Computed values

With r²SCAN with a full core hole, we obtain for an O atom (neighbours In at 2.08 Å (which has 6 O), In at 2.17 Å (5 O), In at 2.18 Å (4 O); 2.82 Å from the defect) at an O vacancy (charge 0; the missing O was bonded to 3 In; nearest metals In at 1.9 Å, In at 1.9 Å, In at 2.0 Å, Ga at 3.5 Å and In at 3.8 Å) in amorphous indium gallium zinc oxide with an atomic ratio of In:Ga:Zn = 3:1:1 (remark: such values missed their lab check; a learned potential made the glass) a shift of the onset of the O K-edge absorption (relative to the same atom without the defect) of -0.60 eV and a shift of the centroid of the O K-edge absorption (relative to the same atom without the defect) of -0.06 eV.
Calculations on an O atom (bonded to 1 In and 2 Ga; 3.64 Å from the defect) at interstitial H (charge -1; as a hydroxyl; nearest metals In at 2.4 Å, In at 2.5 Å, Zn at 2.6 Å, Zn at 2.8 Å and Ga at 3.1 Å) in amorphous InGaZnO4 with a low mass density of 5.24 g cm⁻³ with HSE06 on r²SCAN geometries (remark: such values missed their lab check; a learned potential made the glass; metals trap two of the electrons, and in HSE06 such forms are almost never as stable as charge +1; includes a lasting rearrangement of the glass) yield a quadrupole coupling C_Q of ¹⁷O of 5.78 MHz.
Calculations on the [1-10]-oriented step edge on the (110) face of molybdenum disilicide (C11b structure, unreconstructed, one layer high, from the vicinal (1 1 -1) surface with terraces 7.8 Å wide, lowest-energy edge termination in PBEsol at midway chemical potentials, whose least coordinated atom is Si with 5 neighbours, with 1 more Si atom per period than the crystal and its terraces would have) with RPBE on rescaled PBEsol geometries (remark: the same calculation in r2SCAN+rVV10 missed its lab check; not converged with the slab's thickness or the k-mesh) yield a step formation energy per period (chemical potentials midway between the pure elements' limits) of 146 meV, a step formation energy per length (chemical potentials midway between the pure elements' limits) of 31.9 meV/Å, a step formation energy per period (Mo-rich, at pure Mo's chemical potential) of 495 meV and a step formation energy per period (Si-rich, at pure Si's chemical potential) of -204 meV.
With r2SCAN meta-GGA, we obtain for an O atom (bonded to 2 In and 1 Zn; 2.72 Å from the defect) at interstitial H (charge -1; as a hydroxyl; nearest metals Zn at 2.3 Å, In at 2.5 Å, Zn at 2.5 Å, In at 2.6 Å and Ga at 2.7 Å) in amorphous In-Ga-Zn oxide (In:Ga:Zn = 2:1:2) (remark: such values missed their lab check; a learned potential made the glass; it may ionize in a larger cell; metals trap two of the electrons, and in HSE06 such forms are almost never as stable as charge +1; includes a lasting rearrangement of the glass) a quadrupole coupling C_Q of ¹⁷O of 5.13 MHz and a field-gradient asymmetry η of 0.74.
Calculations on an isolated pair of neutral Ar and Hf atoms (lowest electronic state found, positive if the Hf end is positive) with scalar-relativistic r²SCAN yield a dipole moment (1.3 Å apart) of 0.09 D, a dipole moment (1.4 Å apart) of 0.04 D, a dipole moment (1.5 Å apart) of -0.22 D, a dipole moment (1.6 Å apart) of -1.31 D, a dipole moment (1.8 Å apart) of -2.07 D and a dipole moment (2 Å apart) of -2.59 D.
Calculations on a Ga atom (neighbours O at 1.82, 1.87, 1.88 and 1.88 Å; nearest metal Ga at 2.87 Å; 3.72 Å from the defect) at interstitial H (charge +1; as a hydroxyl; nearest metals In at 2.5 Å, In at 2.7 Å, Ga at 3.0 Å, In at 3.2 Å and In at 3.3 Å) in amorphous indium gallium zinc oxide with an atomic ratio of In:Ga:Zn = 1:4:1 with r2SCAN meta-GGA (remark: not checked against measurements; a learned potential made the glass; without the cell's charged background, about 0.2 eV higher per unit of positive charge; with the core hole its sign may differ) yield an initial-state Ga 1s binding-energy shift (relative to its element's mean in the defect-free film) of 0.32 eV and an initial-state Ga 1s binding-energy shift (relative to the same atom without the defect) of 0.56 eV.
With r²SCAN+rVV10, we obtain for wurtzite-type AlN with magnesium substituted on 16.7% and titanium on 16.7% of the cation sites ((0001) film, equibiaxial strain 0%, one SQS realization, cell contents Al32Mg8Ti8N48) a mean Born effective charge of N (perpendicular to c) of -2.64 e and a mean Born effective charge of N (along c) of -2.82 e.
With G₀W₀@r²SCAN + r²SCAN+rVV10 relaxation energies, we obtain for the Sn_Hf defect in CdI2-type hafnium disulphide (remark: a charge may not be stable; not converged with the cell's size; not checked against measurements) a transition level above valence band (0/-1) of 1.65 eV.
With detailed balance with unit sticking on r²SCAN+rVV10//rev-vdW-DF2, we obtain for WCl5 adsorbed on Si-terminated t-WSi2(112) (remark: the same calculation in rev-vdW-DF2 missed its lab check on binding energies) a log10 of the desorption rate constant in s⁻¹ (200 °C) of -15.0, a log10 of the desorption rate constant in s⁻¹ (300 °C) of -9.3 and a log10 of the desorption rate constant in s⁻¹ (400 °C) of -5.3.
With r2SCAN meta-GGA, we obtain for a Ga vacancy with added H near the interface of amorphous Al2O3 on amorphous InGa3Zn2O8 (2.2 Å into the a-InGa3Zn2O8 from interface 1) (remark: one site in one model; the defect moves or rebonds away from this site; not checked against measurements) a passivation reaction energy (negative if exothermic) exchanging atoms with H2 molecules (Fermi level at mid-gap of amorphous InGa3Zn2O8) of -2.21 eV.
With HSE06 on r²SCAN geometries, we obtain for ZnO:Zr (P63mc, [Zr] = 1.2×10²¹ cm⁻³, 2.78% of Zn sites) (periodic charge-neutral doping, pristine r2SCAN lattice constants, SOC not included) (remark: not checked against measurements) a dopant scattering potential for electrons (rms matrix element times cell volume, between states 0.60 Å⁻¹ apart and 1.05 eV from the band edge) of 33 eV Å³.
Calculations on the reaction O-SiH2(NEt2)* → O-SiH2(NHEt)* + CH2=CH2 (alkene elimination; following O-H* + SiH2(NEt2)2 → O-SiH2(NEt2)* + HNEt2; the grafted Si is bonded to one O of the surface) on amorphous SiO2 surface with an OH density of 4.1 nm⁻² (1.45 nm² surface cell) with HSE06-D3(BJ)//r²SCAN+rVV10 (remark: not checked against measurements; one patch of a glass that a learned potential made) yield an activation barrier of 2.11 eV and a reverse barrier (from the adsorbed products) of 1.18 eV.